Computed values

LaCuRhGe2 (space group I-4m2) was studied in PBEsol (remark: without LO-TO splitting), where its maximum zone-center phonon frequency (no LO-TO splitting) equals 231 cm⁻¹.
γ-titanium aluminide (space group P4/mmm) was studied in r2SCAN (remark: without LO-TO splitting), where its maximum zone-center phonon frequency (no LO-TO splitting) equals 314 cm⁻¹.
Within PBEsol, WAl (space group P4/nmm) (same cell size and shape as WSi) (remark: without LO-TO splitting) is found to have a maximum zone-center phonon frequency (no LO-TO splitting) of 426 cm⁻¹.
ordered ZrSi0.5Ge0.5O4 (space group I-4m2) ((110) biaxial strain, ε = +2%) was studied in r2SCAN (remark: without LO-TO splitting), where its maximum zone-center phonon frequency (no LO-TO splitting) equals 944 cm⁻¹.
Hf2PdSi2 (space group Immm) was studied in HSE06 (remark: without LO-TO splitting), where its maximum zone-center phonon frequency (no LO-TO splitting) equals 458 cm⁻¹.
Within r2SCAN, Hf3ScTi4P4 (space group I4mm) (remark: without LO-TO splitting) is found to have a maximum zone-center phonon frequency (no LO-TO splitting) of 400 cm⁻¹.
ordered Ga0.25Al0.75As0.5P0.25Sb0.25 (space group Pm) ((001) biaxial strain, ε = +1%) was studied in GFN1-xTB (tight binding) (remark: without LO-TO splitting), where its maximum zone-center phonon frequency (no LO-TO splitting) equals 399 cm⁻¹.
Cd2Sn2P3Sb (space group C2) was studied in PET-OMat-S (machine-learned potential) (remark: without LO-TO splitting), where its maximum zone-center phonon frequency (no LO-TO splitting) equals 309 cm⁻¹.